Simulation summary

1. Ba2Cu4Zn5 intermetallic (C2/m), (100) face, 15.3 Å film: DFT (PBEsol) electronic DOS in a window of about ±0.2 eV centered on the Fermi energy 0.470 states/eV per atom
2. Ba4SrIn6 intermetallic (P-6m2), In-site Al (Al_In) (10-fold site), 1 in 18: PET-OMat-S (machine-learned potential) substitution energy 0.5 eV